Simulation summary

| formula | symmetry | system | theory | result |
|---|---|---|---|---|
| ordered Bi2S0.5Se0.5Te2 | Cm | - | optB88-vdW | cell volume per atom 33.7 Å3/atom |
| Pd6AuCu2Sn3 | Pmmm | - | BEEF-vdW | DOS within ~0.4 eV of E_F 0.469 states/eV per atom |
| Ta4Os2NiPdSn4 | I-4 | +3% biaxial strain in the (001) plane, other dimensions held | r2SCAN | computed electronic band gap 0.59 eV |
| TaCo4Cu | F-43m | +4.5% (001) biaxial strain, out-of-plane dimension fixed | PET-OMat-S (machine-learned potential) | strain energy 54.69 meV per atom; average in-plane stress (σ_xx + σ_yy)/2 (tensile > 0) 14.56 GPa |
| HfIr | P4/mmm | - | WC | cell volume per atom 17.1 Å3/atom |
| Sr4Zr3O10 | I4/mmm | +1% uniaxial strain parallel to [110] | PET-MAD-S 1.6 (machine-learned potential) | cell volume per atom 14.8 Å3/atom |
| ScAl3B2N6 | P3m1 | at 10 GPa | r2SCAN | electron effective mass m* 0.97 m0 |
| HfTi4N | C2/c | +3.6% biaxial strain in the (010) plane, other dimensions held | r2SCAN | computed electronic band gap 0.00 eV |